{"formula": "AlPb2NbO6", "sg": "Pmm2", "case": "same cell size and shape as ScPb2NbO6", "xc": "mBJ", "calculated smallest valence-to-conduction band gap at the same k-point [eV]": 2.514}
{"formula": "δ′-LiAl3", "sg": "Pm-3m", "xc": "r2SCAN meta-GGA", "remark": "without LO-TO splitting", "highest optical phonon frequency at Γ [1/cm]": 377}
{"formula": "Rb3K3Au2O2", "sg": "P-4m2", "case": "ε_[110] = +1.2%, uniaxial", "xc": "DFT (PBE)", "calculated smallest valence-to-conduction band gap at the same k-point [eV]": 0.238}
{"formula": "MgZnO2", "sg": "P3m1", "case": "ε_[1-100] = -0.5%, uniaxial", "xc": "DFT (PBE)", "volume [A^3/atom]": 12.3}
{"formula": "Ba2ZrTiO6", "sg": "Fm-3m", "case": "biaxial ε_∥ = -0.8%, (110) plane", "xc": "LDA+U+SOC", "elastic strain energy [meV/atom]": 1.983, "avg. in-plane stress (+ = tension) [GPa]": -3.035}
{"formula": "Ag7In3", "sg": "P3m1", "case": "ε_[0001] = -1.6%, uniaxial", "xc": "PET-MAD-S 1.6 (machine-learned potential)", "volume [A^3/atom]": 19.5}
{"formula": "Ba2PSbO6", "sg": "Fm-3m", "xc": "MACE-MPA-0 (machine-learned potential)", "wavenumber of the lowest-lying optical phonon at the Brillouin zone centre (negative if imaginary) [1/cm]": -190.8}
{"formula": "Ag2ZnSnS4", "sg": "I-4", "xc": "DFT-LDA", "remark": "doubtful: it includes the strain energy of another functional's geometry", "E_form [eV atom⁻¹]": -0.42}
{"formula": "NbWTaSi6", "sg": "I4mm", "xc": "DFT (PBE)", "density of states within about 0.2 eV of the Fermi energy [states/eV per atom]": 0.234}
{"formula": "Ta3BiN4O4", "sg": "Cm", "xc": "DFT (PBEsol)", "E_form [eV atom⁻¹]": -1.42}
{"formula": "3R-CaSi2", "sg": "R-3m", "case": "+2.4% biaxial strain in the (0001) plane", "xc": "DFT (PBEsol)", "wavenumber of the lowest-lying optical phonon at the Brillouin zone centre (negative if imaginary) [1/cm]": 164.3}
{"formula": "B2 CoAl", "case": "6 GPa", "xc": "DFT (PBE)", "density of states within about 0.2 eV of the Fermi energy [states/eV per atom]": 0.401, "avg. Fermi velocity v_F [10⁵ m/s]": 2.901}